First-principles data

DFT (r2SCAN) predicts that Hf2MoZn2 (Cmmm) (remark: metallic, and in good metals electrons carry most of the heat) has a ratio of bulk to shear moduli (K/G) of 3.39, a longitudinal sound velocity v$_L$ of 4.05 km/s, a S-wave velocity V$_S$ of 1.87 km/s, an average elastic wave velocity v$_m$ of 2.10 km/s, a Debye temperature of 240 K and a glass limit of κ$_{lat}$ of 0.64 W/(m·K). DFT (r2SCAN) gives intermetallic YAgZn$_2$ (Cmcm) (remark: metallic, and in good metals electrons carry most of the heat) a ratio of bulk to shear moduli (K/G) of 3.53, a longitudinal sound velocity v$_L$ of 4.00 km/s, a S-wave velocity V$_S$ of 1.82 km/s, an average elastic wave velocity v$_m$ of 2.05 km/s, a Debye temperature of 229 K and a glass limit of κ$_{lat}$ of 0.60 W/(m·K). r²SCAN+rVV10 gives tin telluride (Sn$_2$Te$_3$) (P$\bar{1}$) a ratio of bulk to shear moduli (K/G) of 1.74, a longitudinal sound velocity v$_L$ of 2.24 km/s, a S-wave velocity V$_S$ of 1.28 km/s, an average elastic wave velocity v$_m$ of 1.42 km/s, a Debye temperature of 131 K and a glass limit of κ$_{lat}$ of 0.26 W/(m·K). r²SCAN+rVV10 gives KMg2Cd2As3 (R-3m) a ratio of bulk to shear moduli (K/G) of 1.53, a longitudinal sound velocity v$_L$ of 4.17 km/s, a S-wave velocity V$_S$ of 2.46 km/s, an average elastic wave velocity v$_m$ of 2.73 km/s, a Debye temperature of 277 K and a glass limit of κ$_{lat}$ of 0.59 W/(m·K). DFT (r2SCAN) predicts that YSc2ZnO (P4/mmm) (remark: metallic, and in good metals electrons carry most of the heat) has a ratio of bulk to shear moduli (K/G) of 1.37, a longitudinal sound velocity v$_L$ of 6.38 km/s, a S-wave velocity V$_S$ of 3.88 km/s, an average elastic wave velocity v$_m$ of 4.28 km/s, a Debye temperature of 487 K and a glass limit of κ$_{lat}$ of 1.1 W/(m·K). r²SCAN+rVV10 gives C22H24N2NiO8 (P-1) a ratio of bulk to shear moduli (K/G) of 2.21, a longitudinal sound velocity v$_L$ of 5.00 km/s, a S-wave velocity V$_S$ of 2.66 km/s, an average elastic wave velocity v$_m$ of 2.97 km/s, a Debye temperature of 432 K and a glass limit of κ$_{lat}$ of 1.4 W/(m·K). DFT (r2SCAN) predicts that tau7-Fe$_2$Al$_3$Si$_3$ (remark: metallic, and in good metals electrons carry most of the heat) has a ratio of bulk to shear moduli (K/G) of 1.57, a longitudinal sound velocity v$_L$ of 8.09 km/s, a S-wave velocity V$_S$ of 4.75 km/s, an average elastic wave velocity v$_m$ of 5.26 km/s, a Debye temperature of 666 K and a glass limit of κ$_{lat}$ of 1.8 W/(m·K). DFT (r2SCAN) predicts that BaSO4 (Pnma) has a ratio of bulk to shear moduli (K/G) of 2.91, a longitudinal sound velocity v$_L$ of 4.38 km/s, a S-wave velocity V$_S$ of 2.13 km/s, an average elastic wave velocity v$_m$ of 2.39 km/s, a Debye temperature of 292 K and a glass limit of κ$_{lat}$ of 0.81 W/(m·K). When BaSO4 (Pnma) is measured, the longitudinal speed of sound is 4.49 km/s (barite) and the transverse speed of sound is 2.27 km/s (barite, isotropic polycrystalline average). DFT (r2SCAN) gives intermetallic NiCu (P6$_3$/mmc) (remark: metallic, and in good metals electrons carry most of the heat) a ratio of bulk to shear moduli (K/G) of 2.55, a longitudinal sound velocity v$_L$ of 5.61 km/s, a S-wave velocity V$_S$ of 2.84 km/s, an average elastic wave velocity v$_m$ of 3.19 km/s, a Debye temperature of 428 K and a glass limit of κ$_{lat}$ of 1.3 W/(m·K). r²SCAN+rVV10 gives ordered YSb$_{0.25}$As$_{0.75}$ (Cmmm) (remark: metallic, and in good metals electrons carry most of the heat) a ratio of bulk to shear moduli (K/G) of 1.48, a longitudinal sound velocity v$_L$ of 5.12 km/s, a S-wave velocity V$_S$ of 3.05 km/s, an average elastic wave velocity v$_m$ of 3.38 km/s, a Debye temperature of 341 K and a glass limit of κ$_{lat}$ of 0.72 W/(m·K). DFT (r2SCAN) predicts that ordered LaPd$_2$As$_{1.5}$P$_{0.5}$ (P$\bar{4}$m2) (remark: metallic, and in good metals electrons carry most of the heat) has a ratio of bulk to shear moduli (K/G) of 2.88, a longitudinal sound velocity v$_L$ of 4.61 km/s, a S-wave velocity V$_S$ of 2.25 km/s, an average elastic wave velocity v$_m$ of 2.52 km/s, a Debye temperature of 280 K and a glass limit of κ$_{lat}$ of 0.70 W/(m·K). DFT (r2SCAN) gives intermetallic VZn (Cmme) (remark: metallic, and in good metals electrons carry most of the heat) a ratio of bulk to shear moduli (K/G) of 2.16, a longitudinal sound velocity v$_L$ of 5.73 km/s, a S-wave velocity V$_S$ of 3.06 km/s, an average elastic wave velocity v$_m$ of 3.42 km/s, a Debye temperature of 428 K and a glass limit of κ$_{lat}$ of 1.2 W/(m·K). DFT (r2SCAN) predicts that vanadium cobalt rhodium germanide (VCoRhGe) (I$\bar{4}$m2) (remark: metallic, and in good metals electrons carry most of the heat) has a ratio of bulk to shear moduli (K/G) of 2.99, a longitudinal sound velocity v$_L$ of 5.77 km/s, a S-wave velocity V$_S$ of 2.77 km/s, an average elastic wave velocity v$_m$ of 3.12 km/s, a Debye temperature of 398 K and a glass limit of κ$_{lat}$ of 1.2 W/(m·K). DFT (r2SCAN) predicts that intermetallic PrCuPb (P6$_3$/mmc) (remark: metallic, and in good metals electrons carry most of the heat) has a ratio of bulk to shear moduli (K/G) of 1.64, a longitudinal sound velocity v$_L$ of 3.71 km/s, a S-wave velocity V$_S$ of 2.15 km/s, an average elastic wave velocity v$_m$ of 2.39 km/s, a Debye temperature of 243 K and a glass limit of κ$_{lat}$ of 0.52 W/(m·K). DFT (r2SCAN) gives intermetallic MgTiRhZn (P4mm) (remark: metallic, and in good metals electrons carry most of the heat) a ratio of bulk to shear moduli (K/G) of 1.66, a longitudinal sound velocity v$_L$ of 5.28 km/s, a S-wave velocity V$_S$ of 3.05 km/s, an average elastic wave velocity v$_m$ of 3.38 km/s, a Debye temperature of 402 K and a glass limit of κ$_{lat}$ of 1.0 W/(m·K). DFT (r2SCAN) predicts that intermetallic Ti$_6$CoNi (I4/mmm) (remark: metallic, and in good metals electrons carry most of the heat) has a ratio of bulk to shear moduli (K/G) of 2.10, a longitudinal sound velocity v$_L$ of 6.12 km/s, a S-wave velocity V$_S$ of 3.30 km/s, an average elastic wave velocity v$_m$ of 3.69 km/s, a Debye temperature of 443 K and a glass limit of κ$_{lat}$ of 1.2 W/(m·K). DFT (r2SCAN) predicts that intermetallic Sc$_4$MgPt$_5$ (P4/mmm) (remark: metallic, and in good metals electrons carry most of the heat) has a ratio of bulk to shear moduli (K/G) of 3.33, a longitudinal sound velocity v$_L$ of 4.24 km/s, a S-wave velocity V$_S$ of 1.96 km/s, an average elastic wave velocity v$_m$ of 2.21 km/s, a Debye temperature of 255 K and a glass limit of κ$_{lat}$ of 0.68 W/(m·K). DFT (r2SCAN) predicts that manganese nickel antimonide (MnNi$_9$Sb$_2$) (P4/mmm) (remark: metallic, and in good metals electrons carry most of the heat) has a ratio of bulk to shear moduli (K/G) of 2.18, a longitudinal sound velocity v$_L$ of 5.59 km/s, a S-wave velocity V$_S$ of 2.98 km/s, an average elastic wave velocity v$_m$ of 3.33 km/s, a Debye temperature of 432 K and a glass limit of κ$_{lat}$ of 1.2 W/(m·K). DFT (r2SCAN) gives titanium selenide (Ti$_{11}$Se$_4$) (C2/m) (remark: metallic, and in good metals electrons carry most of the heat) a ratio of bulk to shear moduli (K/G) of 1.73, a longitudinal sound velocity v$_L$ of 6.22 km/s, a S-wave velocity V$_S$ of 3.56 km/s, an average elastic wave velocity v$_m$ of 3.95 km/s, a Debye temperature of 461 K and a glass limit of κ$_{lat}$ of 1.1 W/(m·K). DFT (r2SCAN) gives holmium silver selenide (HoAgSe$_2$) (P2$_1$2$_1$2$_1$) a ratio of bulk to shear moduli (K/G) of 2.34, a longitudinal sound velocity v$_L$ of 3.55 km/s, a S-wave velocity V$_S$ of 1.85 km/s, an average elastic wave velocity v$_m$ of 2.07 km/s, a Debye temperature of 212 K and a glass limit of κ$_{lat}$ of 0.48 W/(m·K). r²SCAN+rVV10 predicts that Ba$_3$AlSe$_4$Cl (Pnma) has a ratio of bulk to shear moduli (K/G) of 2.19, a longitudinal sound velocity v$_L$ of 3.63 km/s, a S-wave velocity V$_S$ of 1.93 km/s, an average elastic wave velocity v$_m$ of 2.16 km/s, a Debye temperature of 206 K and a glass limit of κ$_{lat}$ of 0.43 W/(m·K). DFT (r2SCAN) predicts that yttrium palladium silver germanide (Y$_2$Pd$_3$AgGe$_4$) (P$\bar{4}$m2) (remark: metallic, and in good metals electrons carry most of the heat) has a ratio of bulk to shear moduli (K/G) of 4.33, a longitudinal sound velocity v$_L$ of 4.39 km/s, a S-wave velocity V$_S$ of 1.85 km/s, an average elastic wave velocity v$_m$ of 2.09 km/s, a Debye temperature of 234 K and a glass limit of κ$_{lat}$ of 0.64 W/(m·K). DFT (r2SCAN) predicts that BaCu3Si (P4/nmm) (remark: metallic, and in good metals electrons carry most of the heat) has a ratio of bulk to shear moduli (K/G) of 2.43, a longitudinal sound velocity v$_L$ of 4.08 km/s, a S-wave velocity V$_S$ of 2.10 km/s, an average elastic wave velocity v$_m$ of 2.36 km/s, a Debye temperature of 263 K and a glass limit of κ$_{lat}$ of 0.65 W/(m·K). r²SCAN+rVV10 predicts that C$_{16}$H$_{18}$Cu$_3$N$_2$O$_{18}$P$_4$ (P$\bar{1}$) has a ratio of bulk to shear moduli (K/G) of 2.02, a longitudinal sound velocity v$_L$ of 4.59 km/s, a S-wave velocity V$_S$ of 2.51 km/s, an average elastic wave velocity v$_m$ of 2.80 km/s, a Debye temperature of 390 K and a glass limit of κ$_{lat}$ of 1.2 W/(m·K).